{"formula": "CdMg3Zn2O6", "sg": "P1", "xc": "LDA", "remark": "doubtful: it includes the strain energy of another functional's geometry", "formation enthalpy [eV atom⁻¹]": -2.2}